Simulation summary

With OFR2, we obtain for Ga<sub>4</sub>BP<sub>4</sub>Sb in R3m, #160 a formation energy of -0.15 eV/atom.
With hybrid DFT (HSE06), we obtain for La<sub>2</sub>Sc<sub>2</sub>Sn<sub>2</sub>N in I4/mmm, #139 a C33 of 149.5 GPa, a C44 of 35.86 GPa, a Hill-averaged Poisson ratio of 0.232, a polycrystalline longitudinal sound velocity of 4.925 km/s, an isotropic aggregate V<sub>S</sub> of 2.910 km/s and an elastic Debye temperature θ<sub>D</sub> of 330.9 K.
With PBEsol0, we obtain for GaAl3AsSb3 in R3m (+1.5% uniaxial strain along [1-100]) a calculated minimum direct energy gap of 1.369 eV.
Calculations on HfRuNiSi<sub>2</sub> in I-4m2, #119 with HSE12 yield a calculated band gap of 0.00 eV.
With optB88-vdW, we obtain for Al2GaP3 in R3 a calculated band gap of 1.71 eV.
With DFT (r2SCAN), we obtain for Ag<sub>3</sub>Au<sub>3</sub>O<sub>4</sub> in R-3m, #166 a volume per atom of 16.6 Å^3/atom.
Calculations on In<sub>3</sub>Al<sub>2</sub>SbTe<sub>6</sub> in C2/m, #12 with hybrid DFT (HSE06) yield a formation energy of -0.30 eV/atom.
Calculations on BaRa<sub>3</sub>F<sub>8</sub> in Pm-3m, #221 with r²SCAN+SOC yield an average electron effective mass of 0.46 m_0.
Calculations on Ba<sub>2</sub>BiNbO<sub>6</sub> in R-3, #148 (+2% biaxial strain in the (0001) plane) with DFT (r2SCAN) yield a relative change in the (0001) interplanar spacing of -1.774 %.
Calculations on Cu<sub>3</sub>TaS<sub>3</sub>Te in R3m, #160 with PET-MAD-S 1.6 (machine-learned potential) yield a C44 of 31.82 GPa, a Hill-averaged Poisson ratio of 0.244, a polycrystalline longitudinal sound velocity of 3.605 km/s, an isotropic aggregate V<sub>S</sub> of 2.096 km/s and an elastic Debye temperature θ<sub>D</sub> of 247.0 K.
Calculations on ZrPd<sub>2</sub>O<sub>6</sub> in P-31m, #162 (-0.5% uniaxial strain along [1-100]) with ωB97X (remark: doubtful: the k-points may have missed a band edge, or a crossing of bands) yield a calculated band gap of 7.71 eV.
With hybrid DFT (HSE06), we obtain for GaBN<sub>2</sub> in P-4m2, #115 (remark: doubtful: the cell and its end members may not have kept one structure) a mixing energy relative to GaN and BN in the F-43m structure of 365.7 meV per atom.